DFT results

Formula & Symmetry & System & Theory & Remark & Result \\
\hline
BaCu2P4 & Fddd & (010) surface, 12.6 Å film & r²SCAN & - & nearest-neighbor distance averaged over all atoms 2.359 angstrom; extent of the slab's atomic coordinates along the surface normal 11.49 angstrom; smallest interatomic separation 2.181 angstrom \\
orthorhombic Hf2ZrNi(100) slab & Pnma & 8.8 Å thick layer & PBEsol & - & E_vac − EF 3.6 eV \\
monoclinic Ga2Al3As5(010) slab & Cm & 4.0 Å thick layer & r²SCAN & - & surface energy σ 0.6 J m-2 \\
Ni2Al9 & P21/c & neutral Al-on-Ni antisite, 44-atom cell, Al-rich & SevenNet-l3i5 (machine-learned potential) & - & defect formation energy 0.7 eV \\
ScPdZn4 & F-43m & - & MVS & - & electronic DOS in a window of about ±0.4 eV centered on the Fermi energy 0.627 states/eV per atom \\
trigonal In6N5As & P3m1 & neutral vacancy on the N sublattice (site 3 of 5), 36-atom supercell, referenced to the pure elements & rVV10 & doubtful: it includes the strain energy of another functional's geometry & defect formation energy 1.4 eV \\
monoclinic V5Se2S2 & C2/m & - & PBEsol & - & electronic DOS in a window of about ±0.4 eV centered on the Fermi energy 0.669 states/eV per atom \\
Cd5HgSe4Te2 & Cm & neutral Se-on-Te antisite (next to 4 Cd), 36-atom cell & HSE06 & - & calculated max. energy gap near EF 0.972 eV; calculated HOMO-LUMO gap 0.972 eV \\
CaTlTeI & - & Br substituting for I in a sheet, 1 in 9 & SevenNet-l3i5 (machine-learned potential) & - & substitution energy E_sub -0.5 eV \\
Bi3SbS2Te4 & P1 & - & r2SCAN+D3(BJ) & - & length of lattice vector a 4.241 angstrom; lattice constant b 7.300 angstrom; length of lattice vector c 10.43 angstrom \\
trigonal Hf2TeS3 & P-3m1 & - & rVV10 & - & formation energy per atom -1.4 eV/atom \\
monoclinic LaAuO3 & P21/m & Au-site Co, 1/6 substitution & r2SCAN+rVV10 & - & net magnetic moment of the simulation cell (spin only) 2 Bohr magnetons; max. atomic spin moment ms 1.732 Bohr magnetons \\
tetragonal HfZrTi6Mn4 & I4/mmm & - & PBEsol & - & electronic DOS in a window of about ±0.4 eV centered on the Fermi energy 1.225 states/eV per atom; ω_max(Γ) of the simulation cell 332.7 cm⁻¹; energy of mixing ΔE_mix (reference states: ZrTi3Mn2 and HfTi3Mn2, both in space group P4/mmm) -0.160 meV atom⁻¹ \\
MgCd2S3 & Cmc21 & - & optPBE-vdW & - & calculated lowest direct bandgap 1.891 eV \\
monoclinic MnFe3PdNi & Pm & Pd-site Co, 1/6 substitution & r²SCAN & - & length of lattice vector a 4.586 angstrom; lattice constant b 2.635 angstrom; length of lattice vector c 6.313 angstrom; ⟨dNN⟩ (dopant site, 12-fold coordination) 2.591 angstrom; per-atom volume change ΔV/V0 -1.066 % \\
hexagonal SrMg6Au4 & P-6m2 & neutral antisite Mg on the Au sublattice (9-fold site), 33 atoms per supercell & r²SCAN & - & electronic DOS in a window of about ±0.4 eV centered on the Fermi energy 0.427 states/eV per atom \\
tetragonal TaW3 & P4/mmm & W-site Mo (next to 8 W), 1/24 substitution & PBEsol & - & electronic DOS in a window of about ±0.4 eV centered on the Fermi energy 0.403 states/eV per atom \\
monoclinic Sn2CdHgSe4 & Pm & - & rev-vdW-DF2 & - & energy of mixing ΔE_mix (reference states: SnHgSe2 and SnCdSe2, both in space group R3m) 0.522 meV atom⁻¹ \\
tetragonal Nb7Mo(100) slab & I4/mmm & 11.5 Å thick layer & HSE06 & - & calculated bandgap 0.0 eV \\
trigonal Hf2TaC2N(11-20) slab & P3m1 & 6.4 Å thick layer & HSE06 & - & electronic DOS in a window of about ±0.2 eV centered on the Fermi energy 0.330 states/eV per atom \\
RhPt2 & I41/amd & (001) surface, 5.8 Å film & HISS & - & electronic DOS in a window of about ±0.2 eV centered on the Fermi energy 0.993 states/eV per atom \\
monoclinic HfVSe3Te & Cm & nanosheet, 2 layers thick & MS-PBEl & - & electronic DOS in a window of about ±0.2 eV centered on the Fermi energy 0.317 states/eV per atom; spin polarization near EF 60.82 %; max. atomic spin moment ms 1.618 Bohr magnetons \\
trigonal Y4Ag4TeSe7 & P3m1 & - & HSE06 & - & volume 25 Å³/atom \\
tetragonal CaPt2ZnSi & P4/nmm & neutral vacancy on the Ca sublattice, 30-atom supercell, referenced to the pure elements & r2SCAN+SOC & doubtful: it includes the strain energy of another functional's geometry & defect formation energy 3.5 eV \\